Q: What does optPBE-vdW give for a sheet of PuI3 (Cmcm) (2 layers)?
A: The magnetic moment is 1.25 μB/atom.

Q: What does r2SCAN meta-GGA give for the (10-10) surface of InNiF6 (R-3) (7.3 Å film)?
A: The magnetic moment is 0.23 μB/atom.